Simulation summary

## ordered Ge0.3125Si0.6875(100) slab (space group P1, No. 1)
DFT (r2SCAN) results
remark: may be polar
surface energy γ: 1.5 J/m²

## Ba8P5H(110) slab (space group I-4, No. 82)
r2SCAN+rVV10 results
remark: may be polar
surface energy γ: 0.6 J/m²

## Hf3Fe2Si3(041) slab (space group Cmcm, No. 63), spin-paired calculation
DFT (PBEsol) results
surface energy γ: 2.3 J/m²

## FeCoB (space group Fmmm), (010) surface
DFT (r2SCAN) results
surface energy γ: 2.8 J/m²

## Cr8O21 (space group P-1), (012) surface
r2SCAN+U results
surface energy γ: 0.2 J/m²

## TaMnCo4(331) slab (space group F-43m, No. 216)
DFT (r2SCAN) results
surface energy γ: 2.8 J/m²

## Y12Ni6Pb(321) slab (space group Im-3, No. 204)
DFT (r2SCAN) results
surface energy γ: 1.2 J/m²

## ordered SnSe0.5S0.5(001) slab (space group Pmc21, No. 26)
r2SCAN+rVV10 results
surface energy γ: 0.3 J/m²